Simulation summary

crystal; symmetry; system; functional; remark; change in the rigid work of separation per Mg atom (from the pure crystal's) [eV]; peak traction (in rigid separation) [GPa]; relative change in the peak traction (from the pure crystal's) [%]
silicon; #227; cleavage along a (111) plane doped with Mg at Si sites, 1.95 Mg per nm² or 1 per 4 primitive cells of the plane, neutral cell, cut between atomic planes 2.36 Å apart; r2SCAN; not checked against measurements; -1.42; 19.2; -13.5